DFT results

[HSE] Sc5Ru4Rh [P4/mmm], (101) surface, 9.3 Å film: electronic density of states near the Fermi level (within about 0.2 eV) = 0.529 states/eV per atom
[SevenNet-0 (machine-learned potential)] TiVCrMn(1 1 0) surface [P4mm, no. 99], 10.2 Å film: surface energy γ = 2.44 J m⁻²
[HSE06@PBE] rutile hafnia(0 0 1) surface, 6.4 Å film: IP = 7.65 eV
[HSE06+D3] HfS2Br2 [C2/m, no. 12], two-dimensional (2D) nanosheet, 1 layer: average distance from each atom to its closest neighbor = 2.408 angstrom, distance between the outermost atomic planes = 3.941 angstrom, cell length a = 6.714 angstrom, lattice parameter b = 11.95 angstrom
[GGA-PBEsol] TiBi2 [Fddd], (010) surface, 5.1 Å film: surface energy γ = 0.89 J m⁻²
[r2SCAN+SOC] Nb2PdSi2(1 0 0) surface [P4/mbm, no. 127], 19.1 Å film: electronic density of states near the Fermi level (within about 0.2 eV) = 0.667 states/eV per atom
[GGA-PBEsol] TiCu5 [F-43m], Mn substituting for Ti, 1 in 4 (remark: doubtful): net spin magnetisation per cell = 3.788 μ_B
[PET-OMat-S (machine-learned potential)] antiperovskite tetracobalt nitride, C_{N}, 1 in 8: ΔE_sub = 0.70 eV